Simulation summary

perovskite-type SrTiO₃, (001) film at +0.5% biaxial strain, space group Ima2, pseudocubic axes a ≤ b, single domain at 0 K and fixed strain
functional: DFT-LDA
remark: the same calculation in r2SCAN+rVV10 missed its lab check; a very soft mode makes the permittivity uncertain normal to the film; the cell is polar, so this may be a frozen ferroelectric's response; its symmetry isn't settled; omits the quantum motion that keeps real SrTiO3 non-polar
lowest principal static permittivity: 319
middle principal static permittivity: 335
lower bound on the highest principal static permittivity: 400

Sn-substituted rutile TiO₂ (1 Sn_Ti per 8-f.u. cell), coherent (110) epilayer on SnO₂, Cm symmetry, axes referred to the ideal rutile cell, a ≤ b, monodomain, constant-strain response at 0 K
functional: DFT-LDA
remark: the same calculation in r2SCAN+rVV10 missed its lab check; the cell is polar, so this may be a frozen ferroelectric's response; undoped rutile TiO2 comes out much too soft
lowest principal static permittivity: 55.2
middle principal static permittivity: 79.6
highest principal static permittivity: 89.6

defective SrTiO₃ in the perovskite structure with 1 Sr vacancy and 1 Ti-site W per 4 f.u., lowest-energy config. found, stress = 0, SG P1, pseudocubic a ≤ b ≤ c, single domain, 0 K, const. strain
functional: GGA-PBEsol
remark: the same calculation in r2SCAN+rVV10 missed its lab check; the cell is polar, so this may be a frozen ferroelectric's response; omits the quantum motion that keeps real SrTiO3 non-polar
lowest principal static permittivity: 61.8
middle principal static permittivity: 120
highest principal static permittivity: 243

(Sc, Sb) co-doped rutile TiO₂ with 1 Sc and 1 Sb on Ti sites in 8 formula units, lowest arrangement found, stress-free, space group C2/m, the ideal rutile cell's axes a ≤ b, single domain at 0 K and fixed strain
functional: r2SCAN+rVV10 with PBEsol's Born charges and ε∞
remark: this method missed its lab check; undoped rutile TiO2 comes out much too soft
lowest principal static permittivity: 51.5
middle principal static permittivity: 104
highest principal static permittivity: 191